{"compound": "Sn₂TiSe₆", "space_group": "C2/m, no. 12", "method": "LDA", "N(E) within ~0.2 eV of E_F [states/eV per atom]": 0.302}